compound; space group; system; theory; substitutional energy [eV]
InGa3Se4; P3m1; Sn substituting for In, 1 in 4; r2SCAN+D3(BJ); 1.60